DFT results

Crystal; System; Method; Remark; Result
bare TiN(100); "surface Ti atom (bonded to 5 N, and to Ru of the adsorbate; 0.1 Å above the adsorbate-free surface's top heavy atom) beside the adsorbed product of the step Ru(dmbd)(CO)3 → Ru(dmbd)(CO)2* + CO* (dmbd = 2,3-dimethylbutadiene), coverage 0.86 per nm²"; RPBE ΔSCF on r²SCAN+rVV10 geometries; "its lab check passed, but had no case like this; the product may have lower forms"; ΔE_B(Ti 2p3/2) relative to the substrate line 0.32 eV
bare TiSi2 (001) substrate (C54 phase); "surface Ti atom (bonded to 8 Si, and to F of the adsorbate; 0.1 Å above the adsorbate-free surface's top heavy atom) beside reacted WF6 (split into F4W (on Si and Ti), F (on Si and Ti) and F (on Ti)), at a coverage of 0.64/nm²"; r²SCAN ΔSCF on r²SCAN+rVV10 geometries; "its lab check passed, but had no case like this; the thin slab distorts; the surface is metastable, as it has a lower form; other products may be lower"; "ΔE_B(Ti 2p3/2) relative to the substrate line 0.81 eV; initial-state contribution to the substrate-referenced titanium 2p3/2 binding-energy shift 1.08 eV; final-state contribution to the Ti 2p3/2 core-level shift relative to the substrate peak -0.27 eV"